First-principles data

PET-OMAD-S+D3(BJ) (machine-learned potential) predicts that Sr₂SI₂ (R-3m) has a shear modulus (Hill average) of 13.39 GPa, a Young's modulus (Hill average) of 33.91 GPa, an elastic constant C11 of 48.26 GPa, an elastic constant C12 of 14.13 GPa, an elastic constant C13 of 14.48 GPa and an elastic constant C33 of 36.73 GPa.
LDA gives PtS (P42/mmc) (at 6 GPa) a calculated band gap of 0.50 eV. Experiment gives PtS (P42/mmc) at ambient pressure an optical gap of 0.8 eV (298 K).
SevenNet-l3i5 (machine-learned potential) gives LiIBr₂ (P6₃/mmc) an energy of formation of -0.90 eV per atom.
r²SCAN gives MgZn3Se3Te (Amm2) (+3% biaxial strain in the (001) plane, other dimensions held) a lowest optical phonon at the zone centre (negative if imaginary) of 54.75 cm⁻¹, a mean electronic relative permittivity of 6.223 and a long-wavelength refractive index (mean over directions) of 2.495.
r2SCAN+D3(BJ) predicts that PdSe₂Br₆ (P-1) has a longest distance from Pd to its first shell of neighbours of 2.455 Å.
mBEEF gives D019 YMg₃ (P6₃/mmc) a calculated band gap of 0.00 eV.
r²SCAN predicts that ordered Ge₀.₂Si₀.₈ (I-4m2) has a lowest optical phonon at the zone centre (negative if imaginary) of 89.44 cm⁻¹.
PBEsol gives Sc₄SiSe₃ (I4/mmm) (uniaxially strained by -1% along [100]) a volume of 19.5 Å³ per atom.
PET-OMat-S (machine-learned potential) predicts that B2 PdCu (remark: without LO-TO splitting) has a top optical phonon of 209 cm⁻¹.
AK13 gives InGa₃AlP₅ (R3m) a calculated band gap of 2.04 eV.
HSE06 gives Re₃Si₄ (I4/mmm) (remark: without LO-TO splitting) a top optical phonon of 445 cm⁻¹.
HSE06 predicts that Ba₃SrAg₄Se₆ (Cm) ((100)-plane biaxial strain: -1%) has a volume of 27.7 Å³ per atom.
PBEsol+DMFT gives RhPtNiAl3 (P3m1) a largest lasting moment of a d shell in the paramagnet of 0.109 μB, a largest instantaneous moment of a d shell of 1.094 μB and a mass enhancement of the quasiparticles of 1.159.
PBEsol predicts that LaInAl (P6₃/mmc) has a bulk modulus of 65 GPa.
r²SCAN gives Ti₄Al₃ (I4/mmm) a volume of 16.4 Å³ per atom.
r²SCAN predicts that Ba₂HfZrO₆ (Fm-3m) ((001)-plane biaxial strain: -3%) has a volume of 14.0 Å³ per atom.
HSE06 gives Cs₂SrSn₂Se₂S₂ (C2/m) a volume of 34.5 Å³ per atom.
r²SCAN gives GaAlAsSb (P3m1) a mean electron mass of 0.16 electron masses.
r²SCAN gives Ag₂In (Cmcm) ((001)-plane biaxial strain: -0.75%) a density of states within about 0.2 eV of the Fermi level of 0.269 states/eV per atom, an energy relative to the unstrained cell of 0.681 meV/atom and a mean in-plane stress, positive in tension of -0.842 GPa.
LDA gives InPO4 (Cmmm) (remark: doubtful: it includes the strain energy of another functional's geometry) an energy of formation of -1.92 eV per atom.
r²SCAN gives Co₃Si (P6₃/mmc) (uniaxially strained by -2.4% along [0001]) (remark: without LO-TO splitting) a top optical phonon of 408 cm⁻¹.
HSE06 gives Tl₂SCl₆ (Immm) a calculated smallest direct gap of 3.188 eV.
r²SCAN gives Be3HgTe4 (P-43m) (-3% biaxial strain in the (110) plane) an energy relative to the unstrained cell of 15.70 meV/atom and a mean in-plane stress, positive in tension of -3.324 GPa.
r²SCAN predicts that PdNiSi (P4/nmm) has a resistivity from phonons at 300 K (in the basal plane) of 9.684 μΩ cm, a resistivity from phonons at 300 K (along c) of 10.42 μΩ cm, an electron-phonon coupling constant λ of 0.122 and an electrons' mean free path at 300 K of 28.63 nm.